{"formula": "VMnLiO4", "sg": "Cmcm", "case": "gap: HSE06, wavelength: 589, thickness: 500", "xc": "r2SCAN+U with independent particles and HSE06's gap, at long wavelengths", "long-wave refractive index by independent particles": 2.09, "long-wave birefringence by independent particles": 0.071}
{"formula": "SnI2F2", "sg": "Cmce", "case": "gap: HSE06, wavelength: 589, thickness: 500", "xc": "r2SCAN+rVV10 with independent particles and HSE06's gap, at long wavelengths", "long-wave refractive index by independent particles": 2.06, "long-wave birefringence by independent particles": 0.557}
{"formula": "Ni3Ba2F12", "sg": "P-1", "case": "gap: HSE06, wavelength: 589, thickness: 500", "xc": "r2SCAN+U with independent particles and HSE06's gap, at long wavelengths", "long-wave refractive index by independent particles": 1.67, "long-wave birefringence by independent particles": 0.073}
{"formula": "AlIn3As2P2", "sg": "Pmc21", "case": "gap: HSE06, wavelength: 589, thickness: 500", "xc": "r2SCAN+rVV10 with independent particles and HSE06's gap, at long wavelengths", "long-wave refractive index by independent particles": 3.03, "long-wave birefringence by independent particles": 0.015}